r2SCAN meta-GGA gives Zn35VO36 in P3m1, #156 a D_calc of 5.66 g/cm3, an E_hull (compound itself excluded from the hull) of 13 meV atom⁻¹, a cohesive energy of the solid of 3.85 eV atom⁻¹ and a D(EF) of 0.03 per eV per atom. r2SCAN meta-GGA gives alpha-Ga2O3 in R-3c a computed VBM–CBM gap of 3.45 eV. As measured, Ga2O3 (R-3c) has a band gap of 5.1 eV (α, corundum).